* isolated system of one neutral argon atom and one neutral manganese atom, lowest electronic state found, relative to the separated-atom limit: scalar-relativistic MP2 (remark: not checked against measurements) interaction potential at an internuclear distance of 3.25 Å 0.091 eV, interaction potential at an internuclear distance of 3.5 Å 0.034 eV
* Cl-terminated Si(111) with one Cl per top-layer Si atom, etch step (*Si)SiCl3 + *Si-Cl → *Si-*Si + SiCl4(g), where the two that stay were already bonded before the step (SiCl4 leaving, with a neighbour's Cl; once the site has reacted with 2 HCl), 1.15 nm^2 surface supercell: RPBE//r²SCAN+rVV10 (remark: not checked against measurements; includes the strain of a crowded layer) energy change of the step to separated products, at the best site found -2.40 eV, energy of reaction to the adsorbed products, desorption energy not included -1.76 eV
* W (Im3̄m, no. 229), self-supporting film (orientation (110), thickness 1.12 nm), 5 ML, T = 300 K, I ∥ [001]: PBEsol + non-self-consistent spin-orbit coupling on rescaled r²SCAN geometries (remark: not checked against measurements) ballistic conductance per unit width for a Fermi level shift of -0.2 eV 14.6 G₀/nm, ballistic conductance per unit width for a Fermi level shift of -0.1 eV 14.9 G₀/nm, ballistic conductance per unit width for a Fermi level shift of +0.1 eV 17.7 G₀/nm, ballistic conductance per unit width for a Fermi level shift of +0.2 eV 18.4 G₀/nm
* gas-phase dissociative electron attachment e⁻ + IrMeF3 → IrMeF2⁻ + F: PBE0-D3(BJ)//ωB97X-D3(BJ) (remark: not checked against measurements; a ground state's spin is unsure) thermodynamic threshold (T = 0 K) 0.67 eV